Calculated properties

We ran r2SCAN on the recoil ejection of AlF from the surface of initially bare Al(110), then modified (added F: 1.1 per nm²) (kick along the outward normal to the group AlF as a whole, which has 7 Al-Al bonds to the surface and whose Al lies 1.68 Å below the highest atom, 0.90 nm² cell at 0 K) and found that its mean length of its Al–Al bonds with the surface prior to the kick is 2.84 Å, its Al–F distance inside the group before the recoil kick is 1.68 Å, its group Bader charge q_Bader before recoil is -0.01 e, its Bader partial charge on the recoil aluminum atom before it is kicked is 0.88 e and its avg. Bader charge (bonded Al neighbors, pre-kick) is 0.03 e.